Calculated properties

| Crystal | System | Theory | Remark | Result |
|---|---|---|---|---|
| Ru(0001)-(2×2) with 0.25 ML of O in hcp sites | Cl atom (bonded to B, and to Ru of the surface) of intact adsorbed BCl3, adsorbed at a surface density of 0.99 × 10¹⁴ per cm² | PBEsol ΔSCF on r²SCAN+rVV10 geometries | not checked against measurements; at best metastable, as a reacted form is lower | ΔE_B(Cl 2p3/2) relative to B-bonded Cl in BCl3 gas with the surface's pre-adsorption work function added -2.54 eV |
| bare m-HfO2(-111) surface | Cl atom (bonded to Si, and to Hf of the surface; one of 2 alike) of intact adsorbed SiCl4, adsorbed at a surface density of 0.76 × 10¹⁴ per cm² | HSE06 ΔSCF on r²SCAN+rVV10 geometries | not checked against measurements; at best metastable, as a reacted form is lower | Cl 2p3/2 binding energy minus that of Cl bonded to Si in gaseous SiCl4 -2.29 eV |
| bare α-Al2O3(0001) | Cl atom (in BCl2; bonded to B, and to Al of the surface; one of 2 alike) of reacted BCl3 (split into BCl2 (on Al and O) and Cl (on Al)), coverage 0.73 per nm² | PBEsol ΔSCF on r²SCAN+rVV10 geometries | not checked against measurements; other products may be lower | Cl 2p3/2 binding energy minus that of Cl bonded to B in gaseous BCl3 -1.95 eV |
| bare (0001)-oriented β-Si3N4 surface | Cl atom (bonded to Si) of intact adsorbed SiCl4, adsorbed at a surface density of 0.67 × 10¹⁴ per cm² | r²SCAN ΔSCF on r²SCAN+rVV10 geometries | not checked against measurements; the surface is metastable, as it has a lower form; at best metastable, as a reacted form is lower; less sure, as electrons probably drifted into a level that the hole pulls down | Cl 2p3/2 binding energy minus that of Cl bonded to Si in gaseous SiCl4 -0.87 eV; core-hole screening part of the Cl 2p3/2 CLS relative to Cl bonded to Si in an isolated SiCl4 molecule -1.50 eV |
| (0001)-oriented crystalline SiO2 (α-quartz) with 9.7 geminal surface hydroxyls per nm² | Cl atom (bonded to Hf; one of 4 alike) of intact adsorbed HfCl4, adsorbed at a surface density of 0.70 × 10¹⁴ per cm² | r²SCAN ΔSCF on r²SCAN+rVV10 geometries | not checked against measurements | Cl 2p3/2 binding energy minus that of Cl bonded to Hf in gaseous HfCl4 -1.94 eV; Cl 2p3/2 initial-state shift vs. Hf-bound Cl in HfCl4(g) -1.21 eV; core-hole screening part of the Cl 2p3/2 CLS relative to Cl bonded to Hf in an isolated HfCl4 molecule -0.73 eV |
| Si(100)-(2×1) with the dangling bond of every dimer atom saturated by one F | Cl atom (in Cl3Zr; bonded to Zr; one of 3 alike) of reacted ZrCl4 (split into Cl3FZr (with F from the slab, on F) and Cl (on Si)), adsorbed at a surface density of 0.85 × 10¹⁴ per cm² | HSE06 ΔSCF on r²SCAN+rVV10 geometries | not checked against measurements; other products may be lower | Cl 2p3/2 binding energy minus that of Cl bonded to Zr in gaseous ZrCl4 -1.33 eV |